Task: estimate the RPBE//r2SCAN+rVV10 result for the reaction H* + H* → H2(g) (recombinative desorption) at the two atoms of one dimer (Si-H and Si-H) on otherwise clean Si(001) surface in its 2×1 reconstruction under −1.5% in-plane strain (2.29 nm² surface cell) (remark: not checked against measurements).
Answer: ΔE to the non-interacting products (reaction energy) 1.63 eV, reaction energy to the adsorbed products, before desorption 1.65 eV and product desorption energy -0.02 eV